First-principles data

DD-PBE0 gives CdZn4S2Te3 in Cm a theoretical band gap of 1.8 eV.
DFT-LDA gives CsRb3Tl2In2Te4 in Pm a volume of 39 Å³/atom.
r2SCAN meta-GGA predicts that RhPt2Zn3 in P4/mmm has a density of states within about 0.2 eV of the Fermi level of 0.211 states/eV per atom, a Drude plasma energy (mean over directions) of 5.250 eV, a Drude plasma energy (in the basal plane) of 5.420 eV, a Drude plasma energy (along c) of 4.894 eV, a resistivity times mean free path, ρλ (mean over directions) of 17.00 10⁻¹⁶ Ω m² and a resistivity times mean free path, ρλ (in the basal plane) of 15.20 10⁻¹⁶ Ω m².
DFT (PBEsol) predicts that CsNaTeBr4Cl2 in C2 has a mean electronic relative permittivity of 3.177 and a long-wavelength refractive index (mean over directions) of 1.782.
AM05 predicts that Pd2CuSn2 in P-3m1 has a density of states within about 0.2 eV of the Fermi level of 0.286 states/eV per atom.
r²SCAN+rVV10 predicts that Na2NiPd2Se4 in Fmmm has a volume of 22 Å³/atom.
SevenNet-l3i5 (machine-learned potential) predicts that InGe2Sb in I-42d has a shear modulus (Hill average) of 8.68 GPa, a Young's modulus (Hill average) of 24.51 GPa, an elastic constant C11 of 60.23 GPa, an elastic constant C12 of 40.62 GPa, an elastic constant C13 of 39.35 GPa and an elastic constant C33 of 58.22 GPa.
MACE-MPA-0 (machine-learned potential) gives Ba2SrS3 in P-3m1 a lowest optical phonon at the zone centre (negative if imaginary) of 63.63 cm⁻¹.
AM05 gives Be3Zn2Se5 in R3m a theoretical smallest direct gap of 2.267 eV.
DFT (PBEsol) gives NbPtAl in F-43m a lowest optical phonon at the zone centre (negative if imaginary) of 214.2 cm⁻¹, a mean lattice thermal conductivity at 300 K of 36.17 W/(m K) and a mean lattice thermal conductivity at 300 K with a single isotope of each element of 36.39 W/(m K).
GFN1-xTB (tight binding) predicts that Ga3AlP3Sb in Amm2 has a lowest optical phonon at the zone centre (negative if imaginary) of 34.00 cm⁻¹.
DFT (PBEsol) predicts that Cs2ZrBr3Cl3 in P1 has a shear modulus (Hill average) of 5.06 GPa, a Young's modulus (Hill average) of 13.23 GPa, a highest zone-centre vibration of the computed cell of 298.2 cm⁻¹, an energy of mixing from Cs2ZrCl6 and Cs2ZrBr6 in the P-3m1 structure of 3.820 meV/atom, a Poisson's ratio (Hill average) of 0.307 and a longitudinal speed of sound in a polycrystal of 2.137 km/s.
PET-OMAD-S (machine-learned potential) gives Mg3YZn4 in P4/mmm a volume of 18 Å³/atom.
BEEF-vdW gives FeBi2 in Pnnm a magnetic moment of 0.6 μB/atom.
PET-MAD-S 1.6 (machine-learned potential) predicts that InZr2Ti in P4/mmm has a bulk modulus of 87 GPa.
r2SCAN meta-GGA gives InCu in P63/mmc a lattice constant a of 4.193 Å, a lattice constant c of 4.889 Å, a density of 7.957 g/cm³ and a mean distance to the nearest neighbour of 2.578 Å.
HSE06 hybrid DFT gives NbAu3 in P4/mmm a volume of 17 Å³/atom.
PET-OMAD-S (machine-learned potential) gives Cu3TiS2Te2 in Cmm2 a bulk modulus of 35 GPa.
HSE06 hybrid DFT gives Ir5Ni in P4/mmm a lowest optical phonon at the zone centre (negative if imaginary) of 83.62 cm⁻¹.
rVV10 gives NbSiSe in P4/nmm a volume of 19 Å³/atom.
DFT (PBEsol) predicts that Ta2RuAlN2 in P4/nmm has a density of states within about 0.4 eV of the Fermi level of 0.469 states/eV per atom, a shear modulus (Hill average) of 65.07 GPa, a Young's modulus (Hill average) of 177.8 GPa, an elastic constant C11 of 504.1 GPa, an elastic constant C12 of 195.3 GPa and an elastic constant C13 of 113.3 GPa.
HSE06 hybrid DFT gives Ag4HfTe3S in Cm a mean distance from the Hf site to its first shell of neighbours of 2.398 Å.
HSE06 hybrid DFT predicts that LiSn2Cl5 in P1 has a theoretical band gap of 3.7 eV.
PET-OMat-S (machine-learned potential) gives Ni2CuSi in I4/mmm a volume of 11 Å³/atom.